Crystal; Symmetry; Case; Theory; Remark; Result
atomic N on the Si/Ti-terminated C54-TiSi2(131) surface; -; a < b < c convention, 1.4 N nm⁻², ground-state site; rev-vdW-DF2; -; "ν_min(N) (lowest of 3 modes, fixed host) 424 cm^-1; middle of three vibrational eigenfrequencies with only the N atom free to move 489 cm^-1; highest of the three vibrational frequencies of N (host atoms fixed) 617 cm^-1"
Tm-doped tetragonal (P42/nmc) Hf0.5Zr0.5O2 with Tm on 18.8% of cation sites and compensating vacancies on 4.69% of O sites; -; fully relaxed, single Hf13Zr13Tm6O61 SQS; DFT (LDA); "the same calculation in r2SCAN+rVV10 missed its lab check; the polar phase is strongly distorted; nearer to cubic than to tetragonal"; relative energy (polar Pca2_1 phase = 0) -64.2 meV per formula unit
transition state for diffusion of C into the Ni-terminated δ-Ni2Si(100) surface; -; b < a < c, 1.9×10¹⁴ C atoms/cm², between the most stable surface site and the most stable subsurface site ≤ 2.15 Å deep; rev-vdW-DF2; the highest saddle may be that of a move along the surface; "maximum host-atom displacement Δr_max 0.79 Å; deformation energy E_def of the host lattice 0.89 eV"
amorphous indium gallium zinc oxide with an atomic ratio of In:Ga:Zn = 4:1:1; -; "O atom (bonded to 2 In, 1 Ga and 1 Zn; 2.79 Å from the defect) at an O vacancy with one H 3.7 Å away (charge -1; as H on metal; the missing O was bonded to 4 In; the metals nearest to the vacant site are Ga at 1.7 Å, In at 1.7 Å, In at 1.8 Å, In at 3.2 Å and Zn at 3.6 Å)"; DFT (r2SCAN); "not checked against measurements; a learned potential made the glass; it may ionize in a larger cell; metals trap two of the electrons, and in HSE06 such forms are almost never as stable as charge +1; without the cell's charged background, about 0.2 eV higher per unit of positive charge; with the core hole its sign may differ"; "initial-state chemical shift of the O 1s binding energy from its mean in the defect-free film 0.05 eV; initial-state ΔBE(O 1s) vs. the same atom without the defect -0.08 eV"
bare Ru(0001); -; ordered monolayer of the phosphonic acid C7H9O3P (R-PO(OH)2 → RPO3H* + ½ H2, R = benzyl), 4.54 molecules per nm², 2 per cell; rev-vdW-DF2; this kind of calculation missed its lab check; d_SAM (top uncoated-surface atom to top adsorbate atom, excl. H) 7.5 Å
adsorbate-free α-quartz SiO2(0001) terminated by siloxane bridges; -; "etch step (*O)SiF3 + HCl(g) → *OH + SiClF3(g) (HCl breaking the last Si-O back bond; once the site has reacted with 3 HF), A_cell = 1.44 nm²"; HSE06-D3(BJ)//r²SCAN+rVV10 with a CCSD(T) cluster correction; not checked against measurements; "reactant adsorption energy (negative if bound) -0.23 eV; overall reaction energy (isolated reactants to isolated products) 0.46 eV; energy of the adsorbed products relative to the separated reactants 0.12 eV; energy required to desorb the volatile reaction product 0.34 eV"
initially bare GaN(10-10), after adsorbing 12.2 H per nm²; -; 0.99 nm² cell; r²SCAN+rVV10; from a provisional projection; "bond-averaged H-Ga ICOHP for added H atoms with Ga coordination number 1 -6.08 eV; mean ICOBI per H–Ga bond, added H with 1 Ga neighbours 0.87"
bare Rh(111) surface; -; "band of the in-plane vibration of H bonded to three Rh (the lower in wavenumber of 2 such; 2 modes per cell) at the reacting site after the step H2 → H* + H* (H2 dissociates at a bond to H), 1.0 nm² per periodic cell"; r²SCAN+rVV10; "not checked against measurements; the product may have lower forms"; infrared band strength per cell for out-of-plane polarisation 0.0 km/mol
beta-SiC; -; point defect Rh_Si, 3C polytype, charge state -1, S = 1, approximately Cs symmetry; r²SCAN on HSE06 geometries; the ground state is unsure; "total spin-up minus spin-down population of the C atoms 0.78 electrons; total spin-up minus spin-down population of the Rh atoms 0.46 electrons; total spin-up minus spin-down population of the Si atoms 0.76 electrons"
In2O3 (amorphous); -; "In atom (bonded to 6 O; 2.72 Å from the defect) at interstitial H (charge -1; as a hydroxyl; nearest metals In at 2.5 Å, In at 2.7 Å, In at 2.9 Å, In at 2.9 Å and In at 3.1 Å)"; LAK on r²SCAN geometries; "such values missed their lab check, which had only other elements; a learned potential made the glass; the structure isn't a minimum in HSE06; it may ionize in a larger cell; metals trap two of the electrons, and in HSE06 such forms are almost never as stable as charge +1"; QCC C_Q for In-115 -207 MHz
InGaZnO4; P2/m, #10; (Va_Ga–Si_Ga) defect complex, ordered cation arrangement, net magnetization 1 μB (q = -1), 0 μB (q = -2), local-minimum rather than ground-state structure for q = -1; HISS; "one charge is never the lowest (negative U); such values missed their lab check"; "vertical luminescence energy for conduction-band electron capture, initial defect charge -1 0.72 eV; vertical optical transition energy for electron ionization at q = -2 3.30 eV; vertical emission energy for recombination of a valence band hole with the defect in charge state -2 0.75 eV; Franck-Condon photoionization energy for hole release from charge -1 3.33 eV"
amorphous indium zinc oxide with an atomic In:Zn ratio of 1:2; -; "Zn atom (bonded to 3 O; to 4 O without the defect; 2.49 Å from the defect) at an O vacancy holding one H (charge +1; as H on metal; the missing O was bonded to 5 Zn; nearest metals Zn at 1.9 Å, Zn at 2.0 Å, Zn at 2.1 Å, Zn at 2.4 Å and Zn at 2.5 Å)"; HSE06 on r²SCAN geometries; "such values missed their lab check; a learned potential made the glass"; C_Q(⁶⁷Zn) 54.6 MHz
N2O adsorbed on Ir(111) precovered with 3.1 acac per nm²; -; 1.61 nm² cell, acac: acetylacetonate; rev-vdW-DF2; "the layer has a lower arrangement that the search missed; the search may have missed a lower arrangement of the layer; a rough estimate, and no saddle"; penetration barrier through the adlayer, relative to the gas-phase molecule 0.25 eV
Al3Zr; Pm-3m, #221; (Va_Zr–N_i) defect complex; LAK + defect scattering theory; not checked against measurements; residual resistivity per atomic percent in the dilute limit 20.5 μΩ cm per at.%
amorphous indium gallium zinc oxide with an atomic ratio of In:Ga:Zn = 4:2:3; -; "In atom (bonded to 5 O; to 6 O without the defect; 3.54 Å from the defect) at an O vacancy with one H 2.8 Å away (charge -1; as H on metal; the missing O was bonded to 3 In; the metals nearest to the vacant site are In at 1.9 Å, In at 2.0 Å, In at 2.5 Å, In at 3.1 Å and In at 3.2 Å)"; HSE06 on r²SCAN geometries; "such values missed their lab check, which had only other elements; a learned potential made the glass; metals trap two of the electrons, and in HSE06 such forms are almost never as stable as charge +1"; QCC C_Q for In-115 290 MHz
amorphous indium gallium zinc oxide with an atomic ratio of In:Ga:Zn = 5:1:6; -; "In atom (bonded to 6 O; 3.99 Å from the defect) at an O vacancy with one H 3.3 Å away (charge -1; as H on metal; the missing O was bonded to 2 In and 2 Zn; the metals nearest to the vacant site are In at 1.6 Å, Zn at 1.8 Å, Zn at 2.0 Å, Zn at 2.3 Å and Zn at 3.6 Å)"; DFT (r2SCAN); "not checked against measurements; a learned potential made the glass; it may ionize in a larger cell; metals trap two of the electrons, and in HSE06 such forms are almost never as stable as charge +1; without the cell's charged background, about 0.2 eV higher per unit of positive charge; with the core hole its sign may differ"; "initial-state chemical shift of the In 1s binding energy from its mean in the defect-free film -0.14 eV; initial-state ΔBE(In 1s) vs. the same atom without the defect -0.12 eV"